First-principles data

We ran r²SCAN on the recoil ejection of Br from the surface of bromine-modified silicon (100) (starting surface: clean, p(2×2) asymmetric dimers, amount added: 8.5 atoms/nm²) (Br recoil perpendicular to and away from the surface, outermost site, 1 Br–Si surface bond, cell area 1.18 nm², 0 K) and found that its length of its Br-Si bond to the surface (before the kick) is 2.21 Å and its Bader charge of the kicked Br (before the kick) is -0.64 e.